{"formula": "tetragonal Zn₂OSe", "sg": "I4̄2d, #122", "xc": "r2SCAN meta-GGA", "splitting of the top two valence bands [eV]": 0.27}
{"formula": "SrCa2AsCl3", "sg": "P4/mmm", "xc": "r²SCAN+rVV10", "splitting of the top two valence bands [eV]": 0.36}
{"formula": "orthorhombic silver lead protactinium sulfide AgPb₂PaS₅", "sg": "Cmc2₁, #36", "xc": "r²SCAN+rVV10", "splitting of the top two valence bands [eV]": 0.00}
{"formula": "trigonal calcium zinc fluoride CaZn₂F₆", "sg": "P3̄1m, #162", "xc": "r2SCAN meta-GGA", "splitting of the top two valence bands [eV]": 0.00}
{"formula": "rhombohedral zinc zirconium fluoride ZnZrF₆", "sg": "R3̄, #148", "xc": "r2SCAN meta-GGA", "splitting of the top two valence bands [eV]": 0.00}
{"formula": "triclinic BaCu₂P₂S₆", "sg": "P1̄, #2", "xc": "r2SCAN meta-GGA", "splitting of the top two valence bands [eV]": 0.16}
{"formula": "triclinic C₁₃H₈N₄O", "sg": "P1̄, #2", "xc": "r²SCAN+rVV10", "splitting of the top two valence bands [eV]": 0.03}
{"formula": "monoclinic C₄H₈F₂O₆Pb₂S₂", "sg": "C2/c, #15", "xc": "r²SCAN+rVV10", "splitting of the top two valence bands [eV]": 0.00}
{"formula": "monoclinic CsRbSiSeS₂", "sg": "C2/m, #12", "xc": "r²SCAN+rVV10", "splitting of the top two valence bands [eV]": 0.05}
{"formula": "monoclinic GaSi₃C₃N", "sg": "Pm, #6", "xc": "r2SCAN meta-GGA", "splitting of the top two valence bands [eV]": 0.05}
{"formula": "triclinic potassium vanadium sulfide K₂VS₃", "sg": "P1̄, #2", "xc": "r²SCAN+rVV10", "splitting of the top two valence bands [eV]": 1.18}
{"formula": "orthorhombic Sr₂PN₃", "sg": "Cmce, #64", "xc": "r2SCAN meta-GGA", "splitting of the top two valence bands [eV]": 0.03}
{"formula": "MgAs2O4", "sg": "P42/mbc", "xc": "r2SCAN meta-GGA", "splitting of the top two valence bands [eV]": 0.00}
{"formula": "LiTlPbO4", "sg": "Imma", "xc": "r2SCAN meta-GGA", "splitting of the top two valence bands [eV]": 0.05}
{"formula": "monoclinic Pb₄(CO₃)Cl₆·H₂O", "sg": "P2₁/m, #11", "xc": "r²SCAN+rVV10", "splitting of the top two valence bands [eV]": 0.01}
{"formula": "orthorhombic cesium zinc iodide Cs₂ZnI₄", "sg": "Pnma, #62", "xc": "r²SCAN+rVV10", "splitting of the top two valence bands [eV]": 0.00}
{"formula": "orthorhombic calcium zinc oxide Ca₃ZnO₄", "sg": "Pmn2₁, #31", "xc": "r2SCAN meta-GGA", "splitting of the top two valence bands [eV]": 0.00}
{"formula": "orthorhombic ordered Cd₀.₆Zn₀.₄Te₀.₂Se₀.₈", "sg": "Imm2, #44", "xc": "r²SCAN+rVV10", "splitting of the top two valence bands [eV]": 0.40}
{"formula": "triclinic strontium lead platinum oxide Sr₄PbPt₄O₁₁", "sg": "P1̄, #2", "xc": "r2SCAN meta-GGA", "splitting of the top two valence bands [eV]": 0.00}
{"formula": "triclinic C₇H₉ClN₄O", "sg": "P1̄, #2", "xc": "r²SCAN+rVV10", "splitting of the top two valence bands [eV]": 0.06}
{"formula": "PrCuSe2", "sg": "P21/c", "xc": "r2SCAN meta-GGA", "splitting of the top two valence bands [eV]": 0.00}
{"formula": "KYCdCl6", "sg": "P-31c", "xc": "r²SCAN+rVV10", "splitting of the top two valence bands [eV]": 0.00}
{"formula": "monoclinic sodium gallium sulfide Na₃GaS₃", "sg": "P2₁/c, #14", "xc": "r2SCAN meta-GGA", "splitting of the top two valence bands [eV]": 0.00}
{"formula": "orthorhombic Ba₄MgGe₂N₆", "sg": "Fddd, #70", "xc": "r2SCAN meta-GGA", "splitting of the top two valence bands [eV]": 0.00}
{"formula": "Bi2CuAlS5", "sg": "Cmc21", "xc": "r2SCAN meta-GGA", "splitting of the top two valence bands [eV]": 0.14}
{"formula": "monoclinic zinc protactinium neptunium oxide Zn₂PaNpO₈", "sg": "C2/m, #12", "xc": "r2SCAN meta-GGA", "splitting of the top two valence bands [eV]": 0.16}
{"formula": "monoclinic C₁₁H₁₀N₂O₃", "sg": "P2₁/m, #11", "xc": "r²SCAN+rVV10", "splitting of the top two valence bands [eV]": 0.00}
{"formula": "Ba2TaN3", "sg": "Cmcm", "xc": "r2SCAN meta-GGA", "splitting of the top two valence bands [eV]": 0.00}
{"formula": "hexagonal potassium gallium germanide KGaGe", "sg": "P6̄m2, #187", "xc": "r2SCAN meta-GGA", "splitting of the top two valence bands [eV]": 0.00}
{"formula": "tetragonal ThNBr", "sg": "P4/nmm, #129", "xc": "r²SCAN+rVV10", "splitting of the top two valence bands [eV]": 0.51}
{"formula": "Tl2Mg(CO3)2", "sg": "R-3", "xc": "r²SCAN+rVV10", "splitting of the top two valence bands [eV]": 0.94}
{"formula": "KNa4I5", "sg": "Immm", "xc": "r²SCAN+rVV10", "splitting of the top two valence bands [eV]": 0.00}